DFT results

* MgSc3In2 in P4/mmm, (110) surface, 5.0 Å film: r²SCAN surface energy 1.11 J/m²
* orthorhombic PbCdRb₂ in #63, In_Pb, 1 of 8 replaced: r²SCAN net spin moment of the cell 1 μB
* hexagonal SnNb₄C₂P in #187, (112̄0) facet, t_film = 6.5 Å: SevenNet-l3i5 (machine-learned potential) surface energy 1.79 J/m²
* cubic Rh₂MnSc in #225: r²SCAN density of states within about 0.4 eV of the Fermi level 0.413 states/eV per atom, spin polarisation near the Fermi level 21.37 %, largest spin moment on one atom 4.037 μB
* tetragonal Cu₄LuYO₈ in #82: MGGAC magnetic moment 0.14 μB per atom
* Ba2SrMg in P4/mmm, (110) surface, 15.3 Å film: r²SCAN (remark: doubtful: the differences between the cells may be largely numerical noise or rounding) work function 2.50 eV
* monoclinic Ta₂Te₃ in #11: r²SCAN+D3(BJ) calculated band gap 0.00 eV
* Ta2NbWS8 in P3m1, Sb substituting for Ta (site 2 of 2), 1 in 6: HSE06 density of states within about 0.4 eV of the Fermi level 0.399 states/eV per atom
* SrYAgSe3 in P21/m, neutral Ag-on-Sr antisite, 24-atom cell, from the pure elements: SevenNet-0 (machine-learned potential) formation energy 4.32 eV
* orthorhombic MgSiN₂, Au_Si, Au doping level: 6.25%: r²SCAN+D3(BJ) net spin moment of the cell 3 μB, largest spin moment on one atom 0.761 μB
* orthorhombic Hg₂CdMg₂Te₅ in #21: vdW-DF-cx calculated band gap 0.82 eV
* VPd3 in P63/mmc, In substituting for Pd, 1 in 18: r²SCAN density of states within about 0.4 eV of the Fermi level 0.774 states/eV per atom, spin polarisation near the Fermi level 57.27 %, net spin moment of the cell 10.42 μB, largest spin moment on one atom 1.814 μB